DFT results

C2CaMn2 (Fddd) by PBEsol => theoretical density 5.131 g cm⁻³, average distance from each atom to its closest neighbor 2.041 Å, unit-cell edge length a 6.027 Å, unit-cell edge length b 8.349 Å, lattice parameter c 8.950 Å, mean separation ⟨d⟩ between manganese and its 4 closest neighbors 1.940 Å
In4PbGe3Te4 (Pm) by r²SCAN+D3(BJ) => theoretical density 5.881 g cm⁻³, average distance from each atom to its closest neighbor 2.685 Å, unit-cell edge length a 7.439 Å, unit-cell edge length b 4.281 Å, lattice parameter c 12.61 Å, β angle of the conventional unit cell 101.4 degrees
Co3Cu5 (P2/m) by PBEsol => theoretical density 9.347 g cm⁻³, average distance from each atom to its closest neighbor 2.442 Å, unit-cell edge length a 5.028 Å, unit-cell edge length b 3.515 Å, lattice parameter c 5.459 Å, β angle of the conventional unit cell 114.4 degrees
ordered In0.25Ga0.75As0.5Sb0.5 (Cm) by r2SCAN => theoretical density 5.468 g cm⁻³, average distance from each atom to its closest neighbor 2.542 Å, unit-cell edge length a 15.72 Å, unit-cell edge length b 4.251 Å, lattice parameter c 7.342 Å, β angle of the conventional unit cell 117.4 degrees
GeSe2 (P41212) by HSE06 => theoretical density 4.512 g cm⁻³, average distance from each atom to its closest neighbor 2.347 Å, unit-cell edge length a 6.236 Å, lattice parameter c 8.729 Å, mean separation ⟨d⟩ between selenium and its 2 closest neighbors 2.372 Å; vs expt.: GeSe2 (amorphous): density 4.22 g/cm³
Sn2La3BiPb2O12 (R3) by PBEsol => theoretical density 7.727 g cm⁻³, average distance from each atom to its closest neighbor 2.174 Å, unit-cell edge length a 5.914 Å, lattice parameter c 31.28 Å, mean separation ⟨d⟩ between bismuth and its 3 closest neighbors 2.324 Å, mean separation ⟨d⟩ between lanthanum and its 3 closest neighbors 2.389 Å
ordered Ta0.25Nb0.75Fe3 (Im-3m) by PBEsol => theoretical density 9.868 g cm⁻³, average distance from each atom to its closest neighbor 2.560 Å, unit-cell edge length a 7.245 Å, mean separation ⟨d⟩ between niobium and its 12 closest neighbors 2.561 Å, mean separation ⟨d⟩ between tantalum and its 12 closest neighbors 2.563 Å
BrI3K2Te (Fmm2) by HSE06 => theoretical density 3.577 g cm⁻³, average distance from each atom to its closest neighbor 3.093 Å, unit-cell edge length a 9.136 Å, unit-cell edge length b 11.26 Å, lattice parameter c 12.03 Å, mean nearest-neighbour (NN) separation for iodine 2.949 Å
ordered Ta0.75Nb0.25Co2Al (Pm-3m) by PBEsol => theoretical density 9.881 g cm⁻³, average distance from each atom to its closest neighbor 2.548 Å, unit-cell edge length a 5.889 Å, mean separation ⟨d⟩ between niobium and its 8 closest neighbors 2.554 Å, mean separation ⟨d⟩ between tantalum and its 8 closest neighbors 2.549 Å
Ag3Ca2Y4 (Amm2) by r2SCAN => theoretical density 4.995 g cm⁻³, average distance from each atom to its closest neighbor 2.957 Å, unit-cell edge length a 5.016 Å, unit-cell edge length b 13.28 Å, lattice parameter c 7.579 Å, mean separation ⟨d⟩ between calcium and its 4 closest neighbors 3.049 Å
ordered Sc2Mg0.5Zn0.5Ga (P4/mmm) by r2SCAN => theoretical density 4.385 g cm⁻³, average distance from each atom to its closest neighbor 2.910 Å, mean separation ⟨d⟩ between zinc and its 8 closest neighbors 2.889 Å, mean separation ⟨d⟩ between magnesium and its 8 closest neighbors 2.972 Å
CoNi2RhRu2 (Cm) by r2SCAN => theoretical density 10.82 g cm⁻³, average distance from each atom to its closest neighbor 2.527 Å, unit-cell edge length a 5.242 Å, unit-cell edge length b 8.376 Å, lattice parameter c 6.855 Å, β angle of the conventional unit cell 101.1 degrees